Simulation summary

Calculations on Ni6AlAs in P4/mmm with r²SCAN yield an unscreened Drude plasma energy of 2.29 eV, a minimum principal-axis bare plasma energy ħω_p,min of 2.22 eV, a lowest-energy plasmon of 19.21 eV, a plasmonic figure of merit −ε′/ε″ at 633 nm of 0.43, a total solar absorptance of an opaque surface of 35 % and a light transmittance τ_v of a 10 nm layer of 19 %.
Calculations on MgHfZn11 in C2/m with r²SCAN yield an unscreened Drude plasma energy of 5.11 eV, a minimum principal-axis bare plasma energy ħω_p,min of 4.68 eV, a lowest-energy plasmon of 12.85 eV, a total solar absorptance of an opaque surface of 35 %, a light transmittance τ_v of a 10 nm layer of 10 % and a width of the energy range where the principal components of Re ε differ in sign of 0.00 eV.
Calculations on TaRuZn in Cmcm, No. 63 with r²SCAN yield an unscreened Drude plasma energy of 5.04 eV, a minimum principal-axis bare plasma energy ħω_p,min of 3.31 eV, a lowest-energy plasmon of 16.68 eV, a total solar absorptance of an opaque surface of 46 %, a light transmittance τ_v of a 10 nm layer of 23 % and a width of the energy range where the principal components of Re ε differ in sign of 0.00 eV.
With r²SCAN, we obtain for Ca3Pd4Si2 in C2/m, No. 12 an unscreened Drude plasma energy of 4.20 eV, a minimum principal-axis bare plasma energy ħω_p,min of 1.54 eV, a lowest-energy plasmon of 11.74 eV, a plasmonic figure of merit −ε′/ε″ at 633 nm of 0.74, a total solar absorptance of an opaque surface of 39 % and a light transmittance τ_v of a 10 nm layer of 47 %.
With r²SCAN, we obtain for CaLaAu4 in I-4m2, No. 119 an unscreened Drude plasma energy of 3.56 eV, a minimum principal-axis bare plasma energy ħω_p,min of 3.35 eV, a lowest-energy plasmon of 10.39 eV, a plasmonic figure of merit −ε′/ε″ at 633 nm of 0.41, a total solar absorptance of an opaque surface of 42 % and a light transmittance τ_v of a 10 nm layer of 39 %.
With r²SCAN, we obtain for Nb2B3 in Cmcm, No. 63 an unscreened Drude plasma energy of 5.66 eV, a minimum principal-axis bare plasma energy ħω_p,min of 4.81 eV, a lowest-energy plasmon of 23.54 eV, a plasmonic figure of merit −ε′/ε″ at 633 nm of 0.15, a total solar absorptance of an opaque surface of 36 % and a light transmittance τ_v of a 10 nm layer of 24 %.
With r²SCAN, we obtain for YScPtZn in F-43m, No. 216 an unscreened Drude plasma energy of 4.26 eV, a lowest-energy plasmon of 12.70 eV, a plasmonic figure of merit −ε′/ε″ at 633 nm of 0.64, a total solar absorptance of an opaque surface of 41 %, a light transmittance τ_v of a 10 nm layer of 56 % and an absorptive part ε_2 of the interband dielectric function averaged from 800 to 2500 nm of 37.
Calculations on ScZr2Ag in Pmma, No. 51 with r²SCAN yield an unscreened Drude plasma energy of 2.97 eV, a minimum principal-axis bare plasma energy ħω_p,min of 2.46 eV, a lowest-energy plasmon of 13.82 eV, a plasmonic figure of merit −ε′/ε″ at 633 nm of 0.12, a total solar absorptance of an opaque surface of 39 % and a light transmittance τ_v of a 10 nm layer of 21 %.
Calculations on RhPd2Pt in P4/mmm with r²SCAN yield an unscreened Drude plasma energy of 6.77 eV, a minimum principal-axis bare plasma energy ħω_p,min of 6.08 eV, a plasmonic figure of merit −ε′/ε″ at 633 nm of 0.93, a total solar absorptance of an opaque surface of 22 %, a light transmittance τ_v of a 10 nm layer of 17 % and a width of the energy range where the principal components of Re ε differ in sign of 0.00 eV.
With r²SCAN, we obtain for Mg2Ni2Ga3 in C2/m, No. 12 an unscreened Drude plasma energy of 5.39 eV, a minimum principal-axis bare plasma energy ħω_p,min of 4.18 eV, a lowest-energy plasmon of 14.78 eV, a plasmonic figure of merit −ε′/ε″ at 633 nm of 0.06, a total solar absorptance of an opaque surface of 39 % and a light transmittance τ_v of a 10 nm layer of 24 %.
With r²SCAN, we obtain for SrCu2GeSi in I4mm, No. 107 an unscreened Drude plasma energy of 5.85 eV, a minimum principal-axis bare plasma energy ħω_p,min of 5.39 eV, a lowest-energy plasmon of 14.25 eV, a total solar absorptance of an opaque surface of 44 %, a light transmittance τ_v of a 10 nm layer of 41 % and a width of the energy range where the principal components of Re ε differ in sign of 0.00 eV.
Calculations on hexagonal Nb5Ge3 with r²SCAN yield an unscreened Drude plasma energy of 2.21 eV, a minimum principal-axis bare plasma energy ħω_p,min of 1.94 eV, a lowest-energy plasmon of 20.19 eV, a total solar absorptance of an opaque surface of 43 %, a light transmittance τ_v of a 10 nm layer of 21 % and a width of the energy range where the principal components of Re ε differ in sign of 0.00 eV.
Calculations on TiNiRh4Zn2 in P4/mmm with r²SCAN yield an unscreened Drude plasma energy of 3.03 eV, a minimum principal-axis bare plasma energy ħω_p,min of 2.61 eV, a lowest-energy plasmon of 13.50 eV, a total solar absorptance of an opaque surface of 39 %, a light transmittance τ_v of a 10 nm layer of 14 % and a width of the energy range where the principal components of Re ε differ in sign of 0.00 eV.
With r²SCAN, we obtain for Ca2CuZn3Al4 in P-4m2, No. 115 an unscreened Drude plasma energy of 6.10 eV, a minimum principal-axis bare plasma energy ħω_p,min of 5.81 eV, a lowest-energy plasmon of 13.15 eV, a plasmonic figure of merit −ε′/ε″ at 633 nm of 0.14, a total solar absorptance of an opaque surface of 34 % and a light transmittance τ_v of a 10 nm layer of 26 %.
Calculations on La2Ni3PtP4 in P-4m2, No. 115 with r²SCAN yield an unscreened Drude plasma energy of 3.57 eV, a minimum principal-axis bare plasma energy ħω_p,min of 2.88 eV, a lowest-energy plasmon of 16.53 eV, a total solar absorptance of an opaque surface of 48 %, a light transmittance τ_v of a 10 nm layer of 30 % and a width of the energy range where the principal components of Re ε differ in sign of 0.00 eV.
Calculations on NbRh2Ir in P4/mmm, No. 123 with r²SCAN yield an unscreened Drude plasma energy of 5.71 eV, a minimum principal-axis bare plasma energy ħω_p,min of 5.64 eV, a lowest-energy plasmon of 9.71 eV, a total solar absorptance of an opaque surface of 36 %, a light transmittance τ_v of a 10 nm layer of 8 % and a width of the energy range where the principal components of Re ε differ in sign of 0.00 eV.
With r²SCAN, we obtain for NbVW2 in Immm, No. 71 an unscreened Drude plasma energy of 7.14 eV, a minimum principal-axis bare plasma energy ħω_p,min of 6.68 eV, a lowest-energy plasmon of 15.27 eV, a plasmonic figure of merit −ε′/ε″ at 633 nm of 0.16, a total solar absorptance of an opaque surface of 34 % and a light transmittance τ_v of a 10 nm layer of 19 %.
With r²SCAN, we obtain for fcc ScH2 an unscreened Drude plasma energy of 4.84 eV, a lowest-energy plasmon of 1.39 eV, an onset of interband transitions of 1.47 eV, a width of the transparency window above the plasmon of 0.08 eV, a total solar absorptance of an opaque surface of 53 % and a light transmittance τ_v of a 10 nm layer of 42 %.
Calculations on V5CP2 in Pbam, No. 55 with r²SCAN yield an unscreened Drude plasma energy of 2.53 eV, a minimum principal-axis bare plasma energy ħω_p,min of 2.10 eV, a lowest-energy plasmon of 21.74 eV, a plasmonic figure of merit −ε′/ε″ at 633 nm of 0.01, a total solar absorptance of an opaque surface of 39 % and a light transmittance τ_v of a 10 nm layer of 17 %.
With r2SCAN+rVV10, we obtain for Ca2YMgTe4 in P2/m, No. 10 an unscreened Drude plasma energy of 2.90 eV, a minimum principal-axis bare plasma energy ħω_p,min of 2.42 eV, a lowest-energy plasmon of 1.31 eV, a width of the transparency window above the plasmon of 1.60 eV, a total solar absorptance of an opaque surface of 73 % and a light transmittance τ_v of a 10 nm layer of 85 %.
Calculations on LiAgBr3 in Cc with r2SCAN+rVV10 yield an unscreened Drude plasma energy of 1.67 eV, a minimum principal-axis bare plasma energy ħω_p,min of 1.33 eV, a lowest-energy plasmon of 16.71 eV, a total solar absorptance of an opaque surface of 74 %, a light transmittance τ_v of a 10 nm layer of 77 % and a width of the energy range where the principal components of Re ε differ in sign of 0.00 eV.
With r²SCAN, we obtain for LaCu2GaAl in P4/nmm, No. 129 an unscreened Drude plasma energy of 4.80 eV, a minimum principal-axis bare plasma energy ħω_p,min of 4.04 eV, a lowest-energy plasmon of 13.23 eV, a plasmonic figure of merit −ε′/ε″ at 633 nm of 0.39, a total solar absorptance of an opaque surface of 36 % and a light transmittance τ_v of a 10 nm layer of 33 %.
Calculations on ZrPt2 in Pnma, No. 62 with r²SCAN yield an unscreened Drude plasma energy of 2.25 eV, a minimum principal-axis bare plasma energy ħω_p,min of 2.18 eV, a lowest-energy plasmon of 13.04 eV, a total solar absorptance of an opaque surface of 45 %, a light transmittance τ_v of a 10 nm layer of 22 % and a width of the energy range where the principal components of Re ε differ in sign of 0.00 eV.
With r2SCAN+rVV10, we obtain for Eu3PbN in Pm-3m, No. 221 an unscreened Drude plasma energy of 1.95 eV, a lowest-energy plasmon of 11.35 eV, a total solar absorptance of an opaque surface of 61 %, a light transmittance τ_v of a 10 nm layer of 35 % and an absorptive part ε_2 of the interband dielectric function averaged from 800 to 2500 nm of 9.1.